DFT results

compound	system	theory	remark	result
amorphous In2O3	O atom (bonded to 4 In; 3.42 Å from the defect) at interstitial H (charge -1; as a hydroxyl; nearest metals In at 2.6 Å, In at 2.7 Å, In at 3.0 Å, In at 3.2 Å and In at 3.2 Å)	HSE06 on r²SCAN geometries	such values missed their lab check; a learned potential made the glass; it may ionize in a larger cell; metals trap two of the electrons, and in HSE06 such forms are almost never as stable as charge +1; includes a lasting rearrangement of the glass	quadrupole coupling C_Q of ¹⁷O 2.07 MHz
amorphous In-Ga-Zn oxide (In:Ga:Zn = 1:1:2)	O atom (bonded to 1 In and 3 Zn; 3.68 Å from the defect) at interstitial H (charge -1; as a hydroxyl; nearest metals Zn at 2.3 Å, In at 2.5 Å, In at 2.8 Å, Zn at 2.8 Å and Ga at 3.1 Å)	HSE06 on r²SCAN geometries	such values missed their lab check; a learned potential made the glass; it may ionize in a larger cell; metals trap two of the electrons, and in HSE06 such forms are almost never as stable as charge +1; includes a lasting rearrangement of the glass; the sign means little, as η is near 1	quadrupole coupling C_Q of ¹⁷O -1.50 MHz
amorphous In-Ga-O with In:Ga = 2:1	O atom (bonded to 3 In at 2.05 to 2.12 Å), undefected host, quenched structure no. 2	DFT (r2SCAN)	such values missed their lab check; a learned potential made the glass	quadrupole coupling C_Q of ¹⁷O 5.21 MHz; field-gradient asymmetry η 0.09
low-density a-InGaZnO4 (ρ = 4.75 g/cm³)	O atom (bonded to 2 Ga and 1 Zn at 1.86 to 1.98 Å), undefected host, quenched structure no. 5	HSE06 on r²SCAN geometries	such values missed their lab check; a learned potential made the glass	quadrupole coupling C_Q of ¹⁷O 4.40 MHz